Computed values

At the PBEsol level, a (010) slab of orthorhombic ordered Ba0.5Sr0.5ZnOS (space group No. 38) (5.8 Å film) shows a surface energy of 0.81 J/m². At the PBE level, a (010) slab of monoclinic GeSi2N4 (space group No. 11) (7.5 Å film) shows a surface energy of 2.38 J/m². At the PBE level, a (110) slab of purple gold (AuAl2) (6.4 Å film) shows a surface energy of 1.12 J/m². According to LDA, a (100) slab of orthorhombic Ag2PdSn (space group No. 59) (7.0 Å film) has a surface energy of 1.08 J/m². According to PBEsol, a (001) slab of orthorhombic copper(II) sulphide (CuS) (space group No. 63) (21.1 Å film) (remark: doubtful: it includes the strain energy of another functional's geometry) has a surface energy of 0.76 J/m². According to PBEsol, the (001) surface of alpha-PbO2-type GeO2 (space group Pbcn) (4.8 Å film) (remark: doubtful: it includes the strain energy of another functional's geometry) has a surface energy of 0.94 J/m². At the SCAN level, a (11-20) slab of trigonal ordered Cd0.5Hg0.5Te (space group No. 156) (11.5 Å film) (remark: doubtful: it includes the strain energy of another functional's geometry) shows a surface energy of 0.17 J/m². At the PET-OMAD-S (machine-learned potential) level, a (100) slab of monoclinic W3Ge2Si4 (space group No. 12) (17.9 Å film) shows a surface energy of 2.65 J/m². According to PBE, a (11-20) slab of trigonal HfZrNbN3 (space group No. 156) (4.8 Å film) has a surface energy of 2.47 J/m². At the PBE level, a (110) slab of rock salt lithium chloride (14.6 Å film) shows a surface energy of 0.30 J/m². At the EAM (force field) level, a (100) slab of orthorhombic FeCoPt (space group No. 44) (6.6 Å film) shows a surface energy of 2.68 J/m². Experimentally, Si3N4 (phase not stated) has a mean surface energy of 1.8 J/m² (clean powder surface). At the RPBE level, a (0001) slab of beta-trisilicon tetranitride (7.3 Å film) (remark: doubtful: it includes the strain energy of another functional's geometry) shows a surface energy of 2.64 J/m². According to PW91, the (100) surface of BaSrRuO4 (space group I4mm) (9.7 Å film) (remark: doubtful: it includes the strain energy of another functional's geometry) has a surface energy of 1.01 J/m². According to r2SCAN+D3(BJ), a (0001) slab of hexagonal lutecium (Lu) (space group No. 194) (10.7 Å film) (remark: doubtful: it includes the strain energy of another functional's geometry) has a surface energy of 1.45 J/m². At the LDA level, the (10-10) surface of Sn3STe2 (space group P-3m1) (7.5 Å film) (remark: doubtful: it includes the strain energy of another functional's geometry) shows a surface energy of 0.45 J/m². At the PBEsol level, a (001) slab of monoclinic Ni3Al4 (space group No. 12) (9.1 Å film) (remark: doubtful: it includes the strain energy of another functional's geometry) shows a surface energy of 1.62 J/m².